Within HSE06 hybrid DFT, self-trapped holes (a peroxide at charge +2) in amorphous Ga-Zn oxide (Ga:Zn = 1:5) (on atoms within a few Å of an O site at the top of the valence band, originally bonded to Ga at 1.89 Å, Zn at 2.02 Å, Zn at 2.08 Å, Zn at 2.16 Å, Fermi level at the conduction band minimum, against the perfect film) (remark: a learned potential made the glass; not checked against measurements, and a related check on crystals missed; a single hole may be bound too weakly; one site in one model; includes a lasting rearrangement of the glass; a lower form of another sort isn't counted) is found to have a formation energy (charge +1) of 2.43 eV.

Within optB88-vdW//rev-vdW-DF2, atomic H adsorbed on Si-terminated MnP-type RhSi(011) (axes b < a < c) precovered with 15.2 H per nm² (1.58 nm² cell) (remark: the same calculation in rev-vdW-DF2 missed its lab check on clean surfaces) is found to have a formation energy (against H2(g)) of 0.12 eV and a change in adsorption energy from the clean surface (positive if weaker) of 0.43 eV.

SiH2SiH2 adsorbed on Si-terminated Mo3Si(110) precovered with 4.4 Cl per nm² (1.35 nm² cell) was studied in optB88-vdW//rev-vdW-DF2 (remark: the same calculation in rev-vdW-DF2 missed its lab check on clean surfaces), where its formation energy (against SiH4(g) and H2(g)) equals -1.73 eV and its change in adsorption energy from the clean surface (positive if weaker) equals -0.24 eV.

interstitial O atom in the vicinity of the a-Al2O3/a-InGaZnO4 interface (1.5 Å into the amorphous InGaZnO4 from interface 2, bonded to 1 In + 2 O at charge +2, bonded to 1 Al + 1 Ga + 1 In + 1 Zn at charge -2, Fermi level at the VBM of amorphous InGaZnO4, against O2 molecules) was studied in r2SCAN meta-GGA (remark: one site in one model; its depth differs with its charge; not checked against measurements), where its formation energy (charge -1) equals 1.62 eV.

Within r2SCAN meta-GGA, interstitial C near the interface of amorphous Al2O3 on amorphous InGaZn4O7 (5.7 Å into the amorphous InGaZn4O7 from interface 2, bonded to 3 O at charge +4, bonded to 1 In + 2 O at charge +2, Fermi level at the VBM of amorphous InGaZn4O7, against graphite) (remark: one site in one model; includes a wider rearrangement of the stack; not converged with the cell's size; an unsure charge correction; its depth differs with its charge; not checked against measurements) is found to have a formation energy (charge +4) of -3.76 eV.

In replacing Hf near the interface of an amorphous HfO2 layer on amorphous InGaZnO4 (1.5 Å into the amorphous HfO2 from interface 1, at a site bonded to 6 O, Fermi level at the VBM of amorphous InGaZnO4, against tetragonal In and hcp Hf) was studied in HISS (remark: one site in one model; includes a wider rearrangement of the stack; not converged with the cell's size; a hybrid's energy for a metal is a doubtful reference; not checked against measurements), where its formation energy (charge +1) equals 5.30 eV.

atomic H adsorbate on Si-terminated PtSi(011), indexed with b < a < c, with a preadsorbed F density of 7.6 per nm² (1.58 nm² cell) was studied in RPBE//rev-vdW-DF2 (remark: the same calculation in rev-vdW-DF2 missed its lab check on clean surfaces; the surface itself rearranges; the layer rearranges into a lower form than its reference; an adsorbed state may be short-lived; the layer has a lower arrangement that the search missed; may include a further rebuilding of the surface), where its formation energy (against H2(g)) equals 0.15 eV and its change in adsorption energy from the clean surface (positive if weaker) equals 0.75 eV.

an N vacancy near the interface of Si2N2O on Si(001) (3.3 Å into the amorphous Si2N2O from interface 1, at a site bonded to 3 Si, Fermi level at the VBM of Si, against N2 molecules) was studied in r2SCAN meta-GGA (remark: one site in one model; not checked against measurements), where its formation energy (charge +1) equals 4.27 eV, its formation energy (charge 0) equals 4.49 eV and its formation energy (charge -1) equals 5.31 eV.

Within HISS, a Si vacancy near the SiO2/SiC (4H) interface on the polar faces, structure model 3 (5.8 Å into the 4H-SiC from interface 1, the Si face, (0001), of 4H-SiC against SiO2, at a site bonded to 4 C, Fermi level at the VBM of 4H-SiC, against Si) (remark: one site in one model; the defect moves or rebonds away from this site; includes a wider rearrangement of the stack; not checked against measurements) is found to have a formation energy (charge +1) of 5.31 eV.

Within optB88-vdW//rev-vdW-DF2, CHCC adsorbed on Al/Cu-terminated θ-CuAl2(101) (remark: the same calculation in rev-vdW-DF2 missed its lab check; the surface itself rearranges) is found to have a formation energy (against CH4(g) and H2(g)) of 4.78 eV.

Al(CH2CHCH2)I on the Al-terminated (10-11) surface of Ni2Al3 was studied in optB88-vdW//rev-vdW-DF2 (remark: the same calculation in rev-vdW-DF2 missed its lab check; some starts fell apart, so it may be short-lived), where its formation energy (against Al(s), CH4(g), HI(g) and H2(g)) equals -0.20 eV.

CH3CO adsorbed on the Rh(111) surface precovered with 11.9 × 10^14 O atoms/cm² (1.01 nm² cell) was studied in r2SCAN+rVV10//rev-vdW-DF2 (remark: the same calculation in rev-vdW-DF2 missed its lab check on clean surfaces; the slab's lower magnetic state isn't used), where its formation energy (against CH4(g), H2O(g) and H2(g)) equals 2.36 eV and its change in adsorption energy from the clean surface (positive if weaker) equals 0.82 eV.